Computed values

* Al2NP in Pmc21: DFT-PBEsol (remark: doubtful) static dielectric constant κ 12.2